| formula | space group | theory | V/N [A^3/atom] |
|---|---|---|---|
| MgNbCo2 | Fm-3m, no. 225 | PBEsol | 13 |
| Lu2O2Se | P6_3/mmc, no. 194 | HSE06 | 16 |
| ordered LaAs0.5Sb0.375P0.125 | I4/mmm, no. 139 | PBEsol | 30 |
| TiIrPt | P6_3/mmc, no. 194 | r²SCAN | 15 |
| ZrTiN | Pmn2_1, no. 31 | r²SCAN | 14 |
| Y5RhAu4 | P4/mmm | PET-OMAD-S (machine-learned potential) | 22 |
| ordered Hg0.5Zn0.5Te | Pmn2_1, no. 31 | PET-OMat-S (machine-learned potential) | 33 |
| Ti4N3 | I4/mmm, no. 139 | r2SCAN+D3(BJ) | 11 |
| La3Y3P2S4 | Cm | PET-MAD-S 1.6 (machine-learned potential) | 24 |
| Pd2NiAu | P4/mmm | PBEsol | 14 |
| YAuO2 | P6_3/mmc, no. 194 | MACE-MPA-0+D3(BJ) (machine-learned potential) | 17 |
| V5W3 | Cmmm | HSE06 | 14 |